Sr2SbSnP (P21/m)
functional: optB88-vdW
theoretical minimum direct energy gap: 0.795 eV

tellurium disulfide (C2), sheet, 1 layer
functional: HSE06+BSE
exciton binding energy (lowest direct state): 1.234 eV
excitation energy of the lowest-lying bright excitonic state: 1.919 eV

FeRuP4 (P2/m), (110) surface, 9.7 Å film
functional: HSE06 hybrid DFT
remark: doubtful: it includes the strain energy of another functional's geometry
γ_surf: 1.87 J/m2

Ni5V4 (I4/mmm), Co(Ni) (next to 8 Ni and 4 V), 1 in 15
functional: BEEF-vdW
average DOS within approximately ±0.4 eV of the Fermi level: 1.226 states/eV per atom

NiPt2Fe3 (P4/mmm), (101) surface, 10.3 Å film
functional: r2SCAN meta-GGA
average DOS within approximately ±0.2 eV of the Fermi level: 0.611 states/eV per atom
spin polarization P close to the Fermi level: -46.56 %
largest on-site spin moment: 3.308 μB

WSi (P4/nmm), (101) surface, 11.0 Å film
functional: DFT (PBEsol)
work function: 4.80 eV

Ru4NbY3 (P4/mmm), (110) surface, 9.3 Å film
functional: DFT (PBEsol)
γ_surf: 1.80 J/m2

2H delafossite silver aluminum oxide, (10-10) surface, 10.0 Å film
functional: AM05
electron affinity: 4.02 eV

Al3PdY3Si2 (P-62m), (10-10) surface, 11.8 Å film
functional: DFT (PBEsol)
average DOS within approximately ±0.2 eV of the Fermi level: 0.310 states/eV per atom

tetragonal silicon disulfide, W(Si), 1 in 8
functional: r2SCAN meta-GGA
cell length a: 5.556 Å
unit-cell parameter c: 8.942 Å
average nearest-neighbor distance at the 4-coordinate dopant site: 2.249 Å
relative change in volume per atom: 3.279 %

VPO5, neutral V vacancy in a sheet, 28-atom cell
functional: DFT-LDA
remark: doubtful
VBM depth below vacuum: 8.11 eV

Sr2MgAg3Al4 (P-4m2)
functional: HSE06 hybrid DFT
average DOS within approximately ±0.4 eV of the Fermi level: 0.446 states/eV per atom

IrNb (Pmma)
functional: r2SCAN meta-GGA
average DOS within approximately ±0.4 eV of the Fermi level: 0.819 states/eV per atom

SnHfS2Te2 (P3m1), As(Te) (site 4 of 4), 1 in 12
functional: HSE06+D3(BJ)
average DOS within approximately ±0.4 eV of the Fermi level: 0.193 states/eV per atom

YMg2 (I41/amd), Lu(Y), 1 in 8
functional: DFT (PBEsol)
substitution energy: 0.15 eV

silicon monosulfide (Cmc21), sheet, 4 layers
functional: r2SCAN meta-GGA
remark: doubtful: the cells may differ in a second way, such as a distortion that only some of them made, so their differences needn't come from the stated change
theoretical energy gap: 0.35 eV